the ligand-dissociation step Mo(cyclo[CCHCHCHCH])(CO)2(NO)* ⟶ Mo(CO)2(NO)* + cyclo[CCHCHCHCH]* at the Mo(110) surface was studied in harmonic transition-state theory on r2SCAN+rVV10//rev-vdW-DF2 (remark: the same calculation in rev-vdW-DF2 missed its lab check on barriers; the barrier may be far too high, as the path may not begin at the reactant's lowest pose; DFT didn't follow the whole path), where its log10 of the backward rate constant in s⁻¹ (300 °C, per site at unit coverages) equals -11.5.

Within harmonic transition-state theory on RPBE//rev-vdW-DF2, the Ru(0001) surface reaction step RuF5(s) + Si(CH3)3(s) → RuF4(s) + SiF(CH3)3(s), with (s) denoting an adsorbed surface species (remark: further bonds break past the saddle) is found to have a log10 of the backward rate constant in s⁻¹ (300 °C, per site at unit coverages) of -5.4.

the reaction TiF4* + SiI3* → TiF3* + SiFI3* on Si-terminated C49-TiSi2(021) (axes a < c < b) was studied in harmonic transition-state theory on RPBE//rev-vdW-DF2 (remark: the surface itself rearranges; further bonds break past the saddle), where its log10 of the backward rate constant in s⁻¹ (300 °C, per site at unit coverages) equals 12.0.

the reaction Mo((CH3)3CN)2(N(CH3)2)2* → Mo((CH3)3CN)2(N(CH3)2)* + N(CH3)2* on Si-terminated hexagonal MoSi2(10-11) was studied in harmonic transition-state theory on RPBE//rev-vdW-DF2, where its log10 of the backward rate constant in s⁻¹ (300 °C, per site at unit coverages) equals -5.2 and its log10 of the reaction probability per collision from the gas (300 °C) equals -20.1.

Within harmonic transition-state theory on rev-vdW-DF2, the Rh(211) surface reaction step RhCl(PF3)2(s) + Al(CH3)2(s) → Al(CH3)2Cl(s) + Rh(PF3)2(s), with (s) denoting an adsorbed surface species (remark: this method missed its lab check on barriers; the barrier may be far too high, as the path may not begin at the reactant's lowest pose; only an estimate, as no saddle converged) is found to have a log10 of the backward rate constant in s⁻¹ (300 °C, per site at unit coverages) of 4.1.